First-principles data

m-HfO2, pair made of Sn at the Hf position and In at the Hf position, charge 0, spin 1/2, about C1 symmetry, nucleus: Hf with 7 O at 2.04 to 2.22 Å, 2.22 Å from the atom with the most spin / r2SCAN on HSE06 geometries (remark: a lower, rearranged state exists; the isotropic part lacks core polarization) / A_iso(¹⁷⁷Hf) -14.7 MHz / dipolar ¹⁷⁷Hf hyperfine coupling constant T (A∥ = a_iso + 2T) -0.62 MHz